Computed values

MgHg2Te3 [P-3m1] by BLYP → calculated VBM–CBM gap 0.0 eV
monoclinic CuPdSn2S6 [Cm] by r²SCAN+rVV10 → average nearest-neighbor distance at the 4-coordinate Cu site 2.348 Å